First-principles data

compound & space group & theory & result \\
\hline
NaSr$_{2}$AlP$_{3}$ & C2/m & r²SCAN shifted to the HSE06 gap & refractive index along the b axis at 589 nm 2.91; refractive index at 13° from [001] at a wavelength of 589 nm 2.93; refractive index n at 30° from [100] (λ = 589 nm) 3.15 \\
BaCu2Ga & R-3m & DFT-r2SCAN & unscreened plasma energy of the conduction electrons 5.21 eV; minimum unscreened plasma energy over polarizations 2.27 eV; lowest bulk plasmon energy 3.01 eV; width of the transparency window above the plasmon 0.00 eV; Q$_{LSP}$ (−ε′/ε″) at 633 nm 0.58; solar absorptance α$_{s}$ (opaque) 40 % \\
RhPd3Ge4 & Pm & DFT-r2SCAN & density of electronic states at ε$_{F}$ 0.25 per eV per atom \\
Y$_{3}$MgAu$_{4}$ & R-3m & DFT-r2SCAN & absorptive part of the interband relative permittivity at 3 eV 6.9; absorptive part of the interband relative permittivity at 5 eV 5.5 \\
Hf$_{4}$AgIn & Cmmm & DFT-r2SCAN & interstitial electron count per f.u. 0.35 \\
PdAl$_{3}$ & Pnma & DFT-r2SCAN & colour parameter L* 81; a* value 0.00; yellowness (b*) -2; chroma in the CIE L*a*b* colour space 2 \\
AsOF & P2$_{1}$ & r²SCAN+rVV10 & single-crystal elastic constant C46 -5.2 GPa \\
Ba2IrNbO6 & Fm-3m & DFT-r2SCAN & bulk modulus K 186 GPa \\
TiZn6 & R-3m & DFT-r2SCAN & computed band gap E$_{g}$ 0.00 eV \\
Sc$_{6}$AlSb$_{2}$ & P-62m & DFT-r2SCAN & single-crystal elastic constant C11 131 GPa; single-crystal elastic constant C12 51.7 GPa; single-crystal elastic constant C13 46.1 GPa; single-crystal elastic constant C33 113 GPa; single-crystal elastic constant C44 46.4 GPa \\
Ta5WAs2 & Immm & DFT-r2SCAN & heat of formation -0.30 eV atom⁻¹ \\
CaHf15O31 & P1 & DFT-r2SCAN & energy above hull (E$_{hull}$) 60 meV per atom; E$_{coh}$ per atom 7.67 eV atom⁻¹; ρ$_{calc}$ 9.89 g cm⁻³; DFT+SOC formation energy -3.721 eV atom⁻¹; atomisation energy per atom including spin-orbit effects 7.56 eV atom⁻¹ \\
Sr2Ir2O7 & Imma & DFT-r2SCAN & Ir 5d orbital occupancy per atom 6.4; occupied Ir 5d band centre relative to E$_{F}$ -4.17 eV; O 2p orbital occupancy per atom 5.0; occupied O 2p band centre relative to E$_{F}$ -3.66 eV \\
WMoTeSe$_{3}$ & P-6m2 & r²SCAN+rVV10 shifted to the HSE06 gap & refractive index n (λ → ∞) 3.66; electronic contribution to the dielectric constant 13.4; n(589 nm) 4.17; Δn(λ → ∞) 0.772; Δn(589 nm) 0.954; direct absorption edge (α = 1 μm⁻¹) 1.54 eV \\
Sc8Mo & I4/mmm & DFT-r2SCAN & 3d-projected local density of states at the Fermi level per eV per scandium atom 0.89; 4d-projected local density of states at the Fermi level per eV per molybdenum atom 0.60 \\
CoCu$_{14}$Al & Amm2 & DFT-r2SCAN & atomic volume 11.6 Å³ per atom \\